crystal  space group  theory  result
Zn3Al4Cr2O12  C2/m, monoclinic  r2SCAN+U  NN Al–O separation 1.90 Å; NN Zn–O separation 1.95 Å; NN Cr–O separation 1.98 Å
Ba2PuO5  C2/c, monoclinic  DFT (r2SCAN)  NN Pu–O separation 1.96 Å; NN Ba–O separation 2.61 Å
Co2S3  Pbcn, orthorhombic  DFT (r2SCAN)  NN Co–S separation 2.19 Å
Sr3PdAs4  Immm, orthorhombic  r2SCAN+rVV10  first-neighbor distance r(As–As) 2.49 Å; NN Pd–As separation 2.50 Å; NN Sr–As separation 3.10 Å